Ag1 Ga1 Mn6 N2 in #225 by PET-OMat-S (machine-learned potential) -> lowest optical phonon at the zone centre (negative if imaginary) 92.88 cm⁻¹